## hafnium silicate (HfSiO$_{4}$) (P2$_{1}$/m)
HSE06 results
computed E$_{g}$: 6.87 eV
lab value: HfSiO4 (amorphous): band gap = 6.0 eV